LiTa₂ in #11 (pressurized to 5 GPa) was studied in r²SCAN+SOC, where its calculated energy band gap equals 0.00 eV. Ga₅P₄Sb in #44 ((100)-plane biaxial strain: -0.5%) was studied in PBEsol, where its calculated energy band gap equals 0.62 eV. Within HISS+SOC, Sn₂ZnPb₃S₆ in #12 is found to have a calculated energy band gap of 0.76 eV. Within HSE06, 2H-germanium ((0001)-plane biaxial strain: +1.6%) (remark: doubtful: the run may have ended in a false, metastable or unconverged electronic or spin state) is found to have a calculated energy band gap of 0.00 eV. Ge2Si in P-3m1 (+0.75% biaxial strain in the (0001) plane) was studied in MS2, where its calculated energy band gap equals 0.73 eV. Within r²SCAN+D3(BJ), Ga₄CO₄ in #82 (uniaxially strained by +0.5% along [110]) is found to have a calculated energy band gap of 2.58 eV. Within HISS, Ni₈W in #139 is found to have a calculated energy band gap of 0.00 eV. Within TASK, SrGeO₂ in #59 is found to have a calculated energy band gap of 2.66 eV. Within B1WC, Zn₂Pb₂S₃Se in #160 is found to have a calculated energy band gap of 1.37 eV. ZrPbPtS6 in P3m1 was studied in mTASK, where its calculated energy band gap equals 0.65 eV. Within vdW-DF-C09, AgZn₂BaGe in #107 is found to have a calculated energy band gap of 0.00 eV. Within revTPSS, CuGePSe in R3m is found to have a calculated energy band gap of 0.00 eV. Within DSH, ZnSiN2 in R-3m is found to have a calculated energy band gap of 4.01 eV. Ti4PAsBiSb in P2/m (-3% biaxial strain in the (001) plane) was studied in HSE06, where its calculated energy band gap equals 0.00 eV. BaCaBiTaO6 in Cm (on the lattice of BaSrBiTaO6) was studied in HSE06, where its calculated energy band gap equals 3.90 eV. Within HSE03, MoHfSi₂C₄ in #156 ((0001)-plane biaxial strain: +2%) is found to have a calculated energy band gap of 0.00 eV. Zr₂N₂Se in #164 was studied in B3PW91, where its calculated energy band gap equals 1.55 eV. CdHgTe2 in Pmn21 (at 1 GPa) was studied in HSE06, where its calculated energy band gap equals 0.72 eV. AgIF6 in Fm-3m was studied in HSE06, where its calculated energy band gap equals 3.24 eV. Within HSE06, chalcopyrite silver thiogallate in #122 ((001)-plane biaxial strain: -3%) is found to have a calculated energy band gap of 2.25 eV. Experimentally, unstrained AgGaS2 (I-42d) has a band gap of 2.62 eV (298 K). Within HSE06, CaCsN₃O₆ in #146 is found to have a calculated energy band gap of 4.78 eV. Within HSEsol, Ca2SnPb3Te6 in C2 is found to have a calculated energy band gap of 1.31 eV. Within HISS, IrGe2 in Pnnm is found to have a calculated energy band gap of 0.00 eV. Within RS-DDH, SnCuLa₃Se₇ in #173 (uniaxially strained by -3% along [112̄0]) is found to have a calculated energy band gap of 2.05 eV. Within r2SCAN, Al₂In₅As₇ in #160 (at the lattice parameters of In₅Al₂P₇) is found to have a calculated energy band gap of 1.16 eV. InPdRuAl in #216 was studied in HISS+SOC, where its calculated energy band gap equals 0.00 eV. Zn₄LaCa in #44 was studied in HSE06, where its calculated energy band gap equals 0.00 eV. Within LAK, SnAs (tin arsenide) in #194 is found to have a calculated energy band gap of 0.00 eV. Mo5CuAl2 in P-4m2 was studied in LDA, where its calculated energy band gap equals 0.00 eV. BaZn2GaSi in I4mm was studied in r²SCAN+SOC, where its calculated energy band gap equals 0.00 eV. InLuB₂O₆ in #148 was studied in HSE06, where its calculated energy band gap equals 5.70 eV. La₃NiO in #221 was studied in HSE06, where its calculated energy band gap equals 0.00 eV.